DFT results

| Formula | Case | Functional | Remark | Core-level Zn 2p binding-energy shift (relative to its element's mean in the defect-free film) [eV] |
|---|---|---|---|---|
| amorphous InGaZnO₄ | Zn atom (neighbours O at 1.94, 1.97 and 1.98 Å; H at 1.62 Å; nearest metal Ga at 2.91 Å; 1.62 Å from the defect) at interstitial H (charge -1; as H on metal; nearest metals Zn at 1.6 Å, Ga at 1.7 Å, Zn at 3.0 Å, Zn at 3.2 Å and Ga at 3.3 Å) | LAK ΔSCF on r2SCAN geometries | not checked against measurements; a learned potential made the glass; usually not the lowest form at this charge; without the cell's charged background, about 0.2 eV higher per unit of positive charge | -0.06 |